Calculated properties

## tetragonal ordered Si1.5Ge0.5C (100) surface (I-4m2), 9.8 Å thick
DFT-r2SCAN results
work function Φ: 4.60 eV

## Ta5VC6 (C2/m), (100) surface, 13.2 Å film
DFT (LDA) results
work function Φ: 3.95 eV

## monoclinic ordered BiSbSe1.5Te1.5 (C2/m), 2D form, layer number N = 1
PBE+D3(BJ) results
ionization potential (IP): 5.24 eV

## HfZrTi2O8 (P1)
DFT-PBE results
remark: doubtful: it includes the strain energy of another functional's geometry
formation enthalpy: -3.18 eV/atom

## Cu2O (Pn-3m)
MACE-MPA-0 (machine-learned potential) results
bulk modulus B0: 115 GPa
measured: bulk modulus = 110 GPa (cuprite, low-temperature limit)

## CuAu-ordered In0.5Ga0.5Sb (P-4m2), neutral Ga monovacancy (V_Ga), cell size N_atoms = 32
DFT-PBE results
mean radial shift ⟨Δr⟩ of the defect's first neighbours (negative if inward): -0.307 Å
maximum host-atom displacement: 0.326 Å

## rhombohedral N2SnZn (R3m), neutral Zn monovacancy (V_Zn), cell size N_atoms = 28
DFT-r2SCAN results
mean radial shift ⟨Δr⟩ of the defect's first neighbours (negative if inward): 0.183 Å
maximum host-atom displacement: 0.225 Å

## ordered GaTe0.5Se0.5, neutral Ga monovacancy (V_Ga) (next to 1 Ga and 3 Se) in a sheet, cell size N_atoms = 36
DFT-PBE results
remark: doubtful
work function Φ: 4.97 eV

## monoclinic GeHfN8Si3Sn (Pm)
HSE06@PBE results
calculated band gap: 3.12 eV

## Cu3VSe4 (P-43m)
DFT-PBEsol results
V/N: 21.0 A^3/atom

## monoclinic ordered Ge0.8Si0.2 (100) surface (C2/m), film thickness: 17.2 Å, termination: H
DFT (LDA) results
remark: doubtful: it includes the strain energy of another functional's geometry
excess energy per unit surface area vs. the bulk and free H2 molecules: 0.188 J m⁻²

## tetragonal N3TiZr2 (I4/mmm), substitutional Bi on the Zr site (Bi_Zr), substituted fraction x = 1/10
DFT-PBE results
substitution energy: 7.46 eV

## orthorhombic ordered Zr0.25Ti0.75Si2 (C222), neutral Si monovacancy (V_Si) (site 1 of 3), cell size N_atoms = 24
DFT-PBEsol results
mean radial shift ⟨Δr⟩ of the defect's first neighbours (negative if inward): -0.018 Å
maximum host-atom displacement: 0.103 Å

## B2 MnV
DFT (LDA) results
density of states within about 0.2 eV of the Fermi energy: 0.361 states/eV per atom
avg. Fermi velocity vF: 5.326 10⁵ m/s

## trigonal AgAl (P3m1), substitutional Pb on the Ag site (Pb_Ag) (site 1 of 4), substituted fraction x = 1/16
DFT-PBEsol results
length of lattice vector a: 2.936 Å
unit cell dimension c: 17.89 Å
doped-site bond distance d_avg, averaged over the 12 nearest neighbours: 2.955 Å
relative change in volume per atom: 2.007 %

## CuPt-ordered GaAs0.5Sb0.5 (11-20) surface (R3m), 6.4 Å thick
WC results
calculated band gap: 0.18 eV
measured: bulk GaAs0.5Sb0.5 (alloy, F-43m): band gap = 0.81 eV